Cd<sub>2</sub>PI (11-20) (space group #156), 10.9 Å thick film; DFT-PBEsol; average distance from each atom to its closest neighbor 2.568 Å; slab thickness between the outermost nuclei 9.271 Å; minimum interatomic distance 2.421 Å
Ta2VC3 (space group I4/mmm), (110) surface, 4.4 Å film; DFT-PBE; average distance from each atom to its closest neighbor 2.097 Å; slab thickness between the outermost nuclei 2.221 Å; minimum interatomic distance 2.039 Å
WNbSi<sub>4</sub> (001) (space group #141), 4.0 Å thick film; DFT-PBEsol; average distance from each atom to its closest neighbor 2.488 Å; slab thickness between the outermost nuclei 2.438 Å; minimum interatomic distance 2.438 Å
ordered In<sub>0.25</sub>Al<sub>0.75</sub>P (11-20) (space group #156), 4.0 Å thick film; DFT-PBE; average distance from each atom to its closest neighbor 2.339 Å; slab thickness between the outermost nuclei 2.688 Å; minimum interatomic distance 2.309 Å
chalcopyrite BeSiN<sub>2</sub> (110), 8.6 Å thick film; DFT-PBE; average distance from each atom to its closest neighbor 1.711 Å; slab thickness between the outermost nuclei 7.326 Å; minimum interatomic distance 1.616 Å
PtGa (space group P213), (001) surface, 7.5 Å film; DFT-PBE; average distance from each atom to its closest neighbor 2.565 Å; slab thickness between the outermost nuclei 5.695 Å; minimum interatomic distance 2.529 Å
TiSe (010) (space group #62), 3.4 Å thick film; DFT-PBEsol; average distance from each atom to its closest neighbor 2.540 Å; slab thickness between the outermost nuclei 2.454 Å; minimum interatomic distance 2.540 Å
Li<sub>9</sub>Al<sub>4</sub> (001) (space group #12), 10.3 Å thick film; DFT-PBEsol; average distance from each atom to its closest neighbor 2.698 Å; slab thickness between the outermost nuclei 10.09 Å; minimum interatomic distance 2.652 Å
ReCoB, film, in (100) orientation,, thickness ≈ 8 Å, Pd substituted for the outermost Co; DFT-PBEsol; average distance from each atom to its closest neighbor 2.143 Å; vertical distance between the top and bottom atoms 7.894 Å; d<sub>NN</sub> between a substituted site and the rest of the film 2.118 Å
orthorhombic LaScO<sub>3</sub> (001) (space group #62), 5.7 Å thick film; DFT-PBE; average distance from each atom to its closest neighbor 2.103 Å; slab thickness between the outermost nuclei 4.593 Å; minimum interatomic distance 2.005 Å
NiFe (100) (space group #12), 8.2 Å thick film; DFT-PBE; average distance from each atom to its closest neighbor 2.453 Å; slab thickness between the outermost nuclei 6.098 Å; minimum interatomic distance 2.450 Å
TiPdSi<sub>2</sub> (100) (space group #31), 3.9 Å thick film; DFT-PBEsol; average distance from each atom to its closest neighbor 2.455 Å; slab thickness between the outermost nuclei 2.269 Å; minimum interatomic distance 2.424 Å
In<sub>2</sub>AlP<sub>3</sub> (010) (space group #9), 10.5 Å thick film; DFT-r2SCAN; average distance from each atom to its closest neighbor 2.405 Å; slab thickness between the outermost nuclei 8.938 Å; minimum interatomic distance 2.266 Å
NaCl-type LaS (001), 5.8 Å thick film; DFT-PBEsol; average distance from each atom to its closest neighbor 2.873 Å; slab thickness between the outermost nuclei 3.177 Å; minimum interatomic distance 2.873 Å
IrInBi (110) (space group #216), 4.6 Å thick film; DFT (LDA); average distance from each atom to its closest neighbor 2.651 Å; slab thickness between the outermost nuclei 2.625 Å; minimum interatomic distance 2.614 Å
ScVSiGe (010) (space group #26), 10.1 Å thick film; DFT-PBEsol; average distance from each atom to its closest neighbor 2.510 Å; slab thickness between the outermost nuclei 9.410 Å; minimum interatomic distance 2.393 Å